Computed values

compound & space group & method & largest unsigned sphere-projected magnetic moment among rhodium sites [μB] & largest unsigned sphere-projected magnetic moment among technetium sites [μB] \\
\hline
RhTc$_2$O$_8$ & C2/m & HSE & 0.20 & 0.15 \\